r2SCAN meta-GGA run on gallium nitride, Li_{Ga}-P_{N}, charge -2, C3v symmetry, local vibrational mode: the highest of 7, mostly of atoms other than the defect's Li (remark: may lie within the host's longitudinal optical band) finished: KE(N)/KE(mode) for N at 1.99 Å from defect Li (maximum over 3 such atoms) = 0.28, proportion of the vibrational mode's kinetic energy carried by an N neighbour 1.99 Å away from the Li of the defect (2nd greatest share of 3 such neighbours) = 0.27, KE(N)/KE(mode) for N at 1.99 Å from defect Li (3rd highest ratio of 3 such atoms) = 0.20
r2SCAN meta-GGA run on hexagonal lanthanum oxide, H_{i}, charge -1, D3d symmetry, local vibrational mode: the highest of 3, 2-fold degenerate finished: KE(defect H)/KE(mode) = 0.94